crystal  system  functional  remark  passivation reaction energy (negative if exothermic) exchanging atoms with H2 molecules (Fermi level at mid-gap of amorphous InGaZnO4) [eV]
near-interface Sn_Ga with added H in a-SiO₂/a-InGaZnO₄ (model 2)  in the amorphous InGaZnO₄, 6.3 Å away from interface 1  HISS  one site in one model; not checked against measurements  -2.34